r2SCAN predicts that HfTiN₂ in R-3m, rhombohedral has a work of adhesion to Ni(111) by r2SCAN of 2.36 J/m², an energy of the interface with Ni(111) by r2SCAN of 1.32 J/m² and a wetting ratio with Ni(111) by r2SCAN of 0.55.